According to DFT (PBEsol), orthorhombic CuAu3Ba2As4 [C222, No. 21] has a lattice parameter a of 6.467 Å, a b-axis length of 6.499 Å and a cell length c of 10.36 Å. According to PBE0@PBE, the (110) surface of HfSiO4 [I41/amd] (7.0 Å film) has a calculated energy gap of 6.9 eV. When bulk HfSiO4 (amorphous) is measured, the band gap is 6.0 eV. At the MS1 level, a Be dopant on an Al site (Be(Al)) (site 1 of 2) in monoclinic Al2Ga3In3As8 [Cm, No. 8] (sublattice concentration 1/6) (remark: doubtful: it includes the strain energy of another functional's geometry) shows a substitution energy of 1.4 eV. At the HSE06 hybrid DFT level, the (111) surface of L12 Pt3In [Pm-3m] (4.6 Å film) shows a calculated energy gap of 0.0 eV. Experiment gives bulk Pt3In (Cu3Au type, Pm-3m) a band gap of 0 eV (a metal, no gap). At the r2SCAN meta-GGA level, cubic ZnNiAs [F-43m, No. 216] shows a near-Fermi-level density of states (DOS, window half-width ≈ 0.4 eV) of 0.424 states/eV per atom. According to r2SCAN meta-GGA, Te substituting for I (3-fold site) in RbBeI3 [C2/m] (1 in 18) has a net magnetic moment of the simulation cell (spin only) of 1 Bohr magnetons and a maximum spin magnetic moment on a single atom of 0.376 Bohr magnetons. According to MACE-MPA-0 (machine-learned potential), an As dopant on a Bi site (As(Bi)) (site 1 of 2) in orthorhombic Bi2Ca2O7 [Imma, No. 74] (sublattice concentration 1/8) has a substitution energy of -1.2 eV. At the MACE-MPA-0 (machine-learned potential) level, monoclinic MoTiZr3C4 [Cm, No. 8] shows an aggregate shear-wave velocity VS of 4.462 km s⁻¹ and an elastic Debye temperature θD of 623.3 K. According to LDA (VWN), the (001) surface of tetragonal MnSi2 [I4/mmm, No. 139] (14.6 Å slab) (remark: doubtful: it includes the strain energy of another functional's geometry) has a surface energy σ of 2.4 J/m^2. At the r2SCAN+rVV10 level, a C dopant on a N site (C(N)) (site 5 of 6) in trigonal TaZr2Hf3N6 [P3m1, No. 156] (sublattice concentration 1/24) shows a near-Fermi-level density of states (DOS, window half-width ≈ 0.4 eV) of 0.260 states/eV per atom. According to MACE-MPA-0 (machine-learned potential), Sc2MoO6 [P42/mnm] (remark: without LO-TO splitting) has a maximum zone-center phonon frequency (no LO-TO splitting) of 778 cm^-1. At the HSE06 hybrid DFT level, the (001) surface of monoclinic Mo8WTa2 [C2/m, No. 12] (20.5 Å slab) shows a workfunction of 3.6 eV. According to vdW-DF3-opt2, a neutral Zr-site vacancy (V(Zr)) (site 1 of 2) in tetragonal Pd4Zr3Sb4 [I-42m, No. 121] (relative to the pure elements, supercell of 33 atoms) (remark: doubtful: it includes the strain energy of another functional's geometry) has a formation energy of 3.9 eV. According to r2SCAN0, MgCd2Te2Se [P1] (remark: doubtful: it includes the strain energy of another functional's geometry) has a formation energy referenced to the Cc phases of MgCd2Te3 and MgCd2Se3 of 13.9 meV per atom. According to HSE06 hybrid DFT, a Mo dopant on a Nb site (Mo(Nb)) (12-fold site) in tetragonal Nb5Te4 [I4/m, No. 87] (sublattice concentration 1/15) (remark: doubtful: it includes the strain energy of another functional's geometry) has a substitution energy of 0.2 eV. According to r2SCAN0, HfZrTi2O8 [P2] has a calculated energy gap of 5.8 eV. According to PET-OMat-S (machine-learned potential), the (100) surface of WCo2Ni [I4/mmm] (3.6 Å film) has a surface energy σ of 2.9 J/m^2. At the r2SCAN meta-GGA level, a neutral N vacancy (3-fold site) in SrHf3N4 [P63/mmc] (48-atom cell, from the pure elements) shows a formation energy of 4.3 eV. At the HSEsol level, a neutral Al-site vacancy (V(Al)) (next to 8 Fe and 2 Ga) in monoclinic Al5GaFe10 [C2, No. 5] (32-atom host supercell) shows a near-Fermi-level density of states (DOS, window half-width ≈ 0.4 eV) of 0.366 states/eV per atom, a spin polarization ratio near the Fermi energy of -37.94 %, a net magnetic moment of the simulation cell (spin only) of 51.5 Bohr magnetons and a maximum spin magnetic moment on a single atom of 2.932 Bohr magnetons. At the DFT (PBEsol) level, orthorhombic ZnSrO2 [Pna21, No. 33] shows a heat of formation of -2.1 eV/atom. At the DFT (PBEsol) level, the (010) surface of orthorhombic Al5Rh6Ti [Cmmm, No. 65] (6.3 Å slab) shows a workfunction of 4.9 eV. According to DD-r2SCANH, a Sr dopant on a Ba site (Sr(Ba)) in monoclinic Al2CaBa2P4 [C2/m, No. 12] (with 8.33% strontium) has a calculated largest gap near EF of 1.342 eV and a calculated HOMO-LUMO gap of 1.342 eV. At the GW (G₀W₀@PBEsol) level, trigonal K3H2Cl [P-3m1, No. 164] shows a calculated energy gap of 6.0 eV. According to DFT (PBEsol), a Cd dopant on an Al site (Cd(Al)) in AlGdO3 perovskite (with 12.5% cadmium) has a lattice parameter a of 5.441 Å, a b-axis length of 7.499 Å, a cell length c of 5.270 Å, an average bond length at the dopant site (6 nearest neighbors) of 2.141 Å and a change in average atomic volume of 4.275 %. At the DFT (PBEsol) level, tetragonal In7Pd2Sc [I4/mmm, No. 139] shows a heat of formation of -0.4 eV/atom. At the r2SCAN meta-GGA level, Au substituting for Ru (14-fold site) in CaNb2Ru3 [P4/mmm] (1 in 12) shows a substitution energy of 1.2 eV. According to SevenNet-l3i5 (machine-learned potential), the (110) surface of monoclinic Zr8N3O2 [C2/m, No. 12] (16.5 Å slab) has a surface energy σ of 0.6 J/m^2. At the HSE06 hybrid DFT level, the (100) surface of tetragonal Ir2CaSiGe [P4/nmm, No. 129] (6.2 Å slab) shows a near-Fermi-level density of states (DOS, window half-width ≈ 0.2 eV) of 0.383 states/eV per atom. At the HSE06 hybrid DFT level, tetragonal In2ZnTi [P4/mmm, No. 123] shows a near-Fermi-level density of states (DOS, window half-width ≈ 0.4 eV) of 0.284 states/eV per atom. According to r2SCAN meta-GGA, monoclinic Al6BeP2As5 [C2, No. 5] (far configuration) (remark: doubtful) has a defect pairing energy (negative when pairing is favourable) of -0.171 eV. According to r2SCAN meta-GGA, the (010) surface of orthorhombic BaO6Cl2 [Fdd2, No. 43] (13.3 Å slab) has a surface energy σ of 0.2 J/m^2. At the OFR2 level, an Ir dopant on a Si site (Ir(Si)) (site 1 of 3) in HP2-SiS2 [P21/c, No. 14] (sublattice concentration 1/12) shows a net magnetic moment of the simulation cell (spin only) of 1 Bohr magnetons and a maximum spin magnetic moment on a single atom of 0.430 Bohr magnetons.